Calculated properties

HfTi4C5 (R-3m, no. 166), neutral Ti vacancy (site 2 of 2), supercell size: 40 atoms by GAM -> average DOS within approximately ±0.4 eV of the Fermi level 0.272 states/eV per atom